Within DFT (r2SCAN), orthorhombic TiSi₂O₆ (Fdd2, No. 43) is found to have a total magnetic moment per atom of 0.0 μ_B/atom.
Within DFT (r2SCAN), TiNbTc (Pnma) is found to have a calculated density of 8.22 g/cc, a formation energy ΔEcp relative to the most competing phases of -4 meV/atom, an atomization energy per atom of 6.17 eV/atom and a D(EF) of 0.85 per eV per atom.
trigonal TlAgTeCl₆ (P312, No. 149) was studied in r2SCAN+rVV10, where its total magnetic moment per atom equals 0.0 μ_B/atom.
Within DFT (r2SCAN), FeSbSe (P21/c) is found to have a modulus of elasticity in shear of 94 GPa and a Young's modulus of 222 GPa.